Q: What does PBEsol on HSE06 geometries give for a F–Hf defect pair (F_O–Hf_Al) in alpha-aluminium oxide (space group R-3c) (charge -1, spin 1/2, about C1 symmetry, nucleus: Hf with 5 O at 2.05 to 2.37 Å and 1 F at 2.11 Å, part of the defect and with the most spin) (remark: hardly checked against measurements for such a metal; the orbital term is left out, and may be large; the isotropic part lacks core polarization)?
A: The isotropic ¹⁷⁷Hf hyperfine coupling a is 17.5 MHz and the axial ¹⁷⁷Hf hyperfine coupling b (A∥ = a + 2b) is -17.6 MHz.

Task: estimate the r2SCAN on HSE06 geometries result for Cd at the Si position in zinc-blende SiGe (an ordered alloy, charge -1, spin 1/2, about Cs symmetry, nucleus: Ge with 3 Si at 2.36 to 2.39 Å and 1 Cd at 2.52 Å, 4.14 Å from the atom with the most spin, mean of 2 alike) (remark: sensitive to the k-mesh).
Answer: net spin on the atom (in its Voronoi cell) 0.034 electrons

Task: estimate the r2SCAN+rVV10 result for an unsupported 6-cation-layer Hf0.5Zr0.5O2 (001) slab cleaved from the monoclinic P21/c phase (Hf–Zr plane-alternated film, 2×1 periodicity, bare, 2 Ga_Hf and 1 V_O per cell of area 53 Å², dopants in the surface cation layer on the lower-vacuum-level side of the undoped film) (remark: not checked against measurements).
Answer: solution energy (taking up β-Ga2O3 and giving off monoclinic HfO2) -0.163 eV per Ga and change on doping in the vacuum-level step (face with the higher vacuum level before doping minus face with the lower vacuum level before doping) -0.49 eV

Task: estimate the RPBE on r2SCAN geometries result for vacancy-mediated migration of Ca in niobium disilicide (space group P6_222) (on the Si sublattice, in a pair with one Si vacancy) (remark: not checked against measurements; activation energies built on it missed their lab check).
Answer: migration barrier (along [001]) 1.80 eV, upper bound on the migration barrier (in all three dimensions) 2.12 eV and top of the highest hop in which the guest moves (above the lowest guest-vacancy pair) 1.70 eV